Computed values

At the r²SCAN+rVV10 level, polar Pca2₁ HfO2 containing Lu on 6.25% of cation sites together with compensating O-site vacancies on 1.56% of O sites ((111) film at 0% biaxial strain, one quasi-random Hf30Lu2O63 cell) shows a mean Born effective charge of Lu of 3.84 e, a mean Born effective charge of Hf of 5.17 e and a mean Born effective charge of O of -2.58 e.